Computed values

DFT-r2SCAN gives Ni-doped Σ5 (001) twist grain boundary in fcc Cu (one impurity atom per 0.64 nm²) (remark: not checked against measurements) a free-surface segregation energy from a substitutional site in bulk Cu (negative if bound) (solute at its most stable site on either fracture surface) of -0.02 eV.